Simulation summary

Cs2InCl5 (space group I4mm), neutral Cl vacancy (5-fold site), 32-atom cell by WC => total spin magnetic moment of the cell 1 Bohr magnetons, maximum atom-resolved spin moment 0.542 Bohr magnetons
cubic Ba3SrAg (space group Pm-3m), Pd(Ag), 25% Pd substitution by DFT-HSE06 => average DOS within approximately ±0.4 eV of the Fermi level 0.888 states/eV per atom
tetragonal Hf2PdH2 (space group I4/mmm), V(Hf)^{0}, 25-atom supercell, elemental reference states by r2SCAN+D3(BJ)+SOC (remark: doubtful: it includes the strain energy of another functional's geometry) => energy of formation 1.8 eV
rhombohedral WTi2Si2C5 (space group R3m), Si(W)^{0}, simulation box of 40 atoms by DFT-PBEsol (remark: doubtful: the average over energy may be far from the value at the Fermi level itself, and can even change the other way) => average DOS within approximately ±0.4 eV of the Fermi level 0.258 states/eV per atom
Zr3TaSe8, sheet by r2SCAN+D3(BJ) => work function 5.1 eV
orthorhombic NiGa2Al (space group Cmcm) by PET-OMat-S (machine-learned potential) => volume per atom 15 Å³ per atom
trigonal Ti3W3Al2C4 (space group P3m1) by DFT-r2SCAN => average DOS within approximately ±0.4 eV of the Fermi level 0.443 states/eV per atom
Au3Ge2 (space group P-1), (100) surface, 9.8 Å film by DFT-PBEsol => surface formation energy 0.7 J m-2
cubic Ti3Sn (space group Pm-3m), Ga(Sn), substitution level 1/8 by DFT-r2SCAN => average DOS within approximately ±0.4 eV of the Fermi level 1.322 states/eV per atom
monoclinic Co3AlSi5 (space group C2/c) by PET-OMat-S (machine-learned potential) => formation energy -0.4 eV atom⁻¹
orthorhombic ordered CaNbSn0.5Ge0.5 (space group Cmcm) by vdW-DF2 => average DOS within approximately ±0.4 eV of the Fermi level 0.639 states/eV per atom
monoclinic ordered HgS0.2Se0.2Te0.6 (space group Cm), Bi(Te) (site 3 of 3), substitution level 1/9 by rMS-RPBEl (remark: doubtful) => total spin magnetic moment of the cell 0.420 Bohr magnetons, maximum atom-resolved spin moment 0.063 Bohr magnetons
(010) orthorhombic HfCoSi surface (space group Pnma), thickness t = 9.5 Å by DFT (LDA) => work function 4.7 eV
trigonal ordered In0.25Ga0.75As (space group P3m1), Pb(In), substitution level 1/4 by DFT-HSE06 => energy of substitution 1.7 eV
rhombohedral NaBiHf2O6 (space group R3), H(i)^{0}, simulation box of 40 atoms by HLE17 => total spin magnetic moment of the cell 1 Bohr magnetons, maximum atom-resolved spin moment 0.451 Bohr magnetons
(11-20) rhombohedral ordered Hg0.4Zn0.6Se0.2Te0.8 surface (space group R3m), thickness t = 4.4 Å by N12 (remark: doubtful: it includes the strain energy of another functional's geometry) => surface formation energy 0.1 J m-2
(010) orthorhombic SrCuCo2F8 surface (space group Cmmm), thickness t = 7.2 Å by DFT-r2SCAN => maximum atom-resolved spin moment 2.748 Bohr magnetons
triclinic ordered Zn0.5Hg0.5GePAs (space group P1) by DFT-r2SCAN => Debye temperature derived from elastic moduli 316.2 K
ZrRhCuIn, (110) film, roughly 9 Å in thickness, outermost Cu sites occupied by Au by HSE12+SOC => average DOS within approximately ±0.2 eV of the Fermi level 0.452 states/eV per atom
orthorhombic W3RhB3 (space group Cmcm), W(Rh)^{0}, simulation box of 42 atoms by DFT-PBEsol => average DOS within approximately ±0.4 eV of the Fermi level 0.393 states/eV per atom
InMnF3 (space group C2/m), (100) surface, 16.2 Å film by DFT-r2SCAN (remark: not the ground state) => calculated band-gap energy 2.0 eV
trigonal CsAgSnCl6 (space group P312) by DFT-PBEsol => formation energy -1.2 eV atom⁻¹
monoclinic Ga3PAs2 (space group Pm), V(As)^{0} (site 2 of 4), 24-atom supercell, elemental reference states by DFT-PBEsol => energy of formation 2.9 eV
monoclinic CoPtSe4 (space group P2/m) by DFT (LDA) => average DOS within approximately ±0.2 eV of the Fermi level 0.331 states/eV per atom
Ti4CrAlN2 (space group P-6m2), (11-20) surface, 7.3 Å film by DFT-r2SCAN (remark: doubtful) => surface formation energy 2.3 J m-2
Ba2SrZn2Ga2 (space group R-3m), neutral Ba vacancy, 28-atom cell by DFT-r2SCAN => average displacement of first-nearest-neighbor atoms away from the defect site 0.006 Å, maximum atomic displacement in the host lattice 0.077 Å
rhombohedral RbScTe2 (space group R-3m) by PET-OMat-S (machine-learned potential) => lowest optical phonon frequency at Γ (imaginary shown as negative) 62.24 cm⁻¹
SrCuSi2 (space group P21/m) by DFT-r2SCAN => calculated band-gap energy 0.0 eV
V6AlGe (space group Pm-3), As substituting for Ge, 1 in 4 by DFT-r2SCAN => energy of substitution -0.6 eV
orthorhombic MnFeGe (space group Pmmn) by DFT-PBEsol => volume per atom 13 Å³ per atom
tetragonal ordered AlP0.4Sb0.6 (space group I-4m2), Cu(i)^{0}, simulation box of 50 atoms by DFT-HSE06 => calculated widest gap in the density of states around E_F 1.238 eV, calculated energy gap between occupied and unoccupied states 0.000 eV
tetragonal BaSrCaTcO6 (space group I-4) by PBEsol+DMFT => largest long-lived d-shell local moment in the paramagnetic state 0.724 Bohr magnetons, largest equal-time local magnetic moment of any d shell 1.753 Bohr magnetons, ratio of the quasiparticle effective mass to the band mass 1.635